Computed values

Pb2HfS4 (No. 55) by GLLB-SC (remark: doubtful) -> me* 0.62 m0
C26H10F4S4 (No. 14), at 1 GPa by r²SCAN+D3(BJ) -> maximum first-shell bond length around sulfur 1.759 Å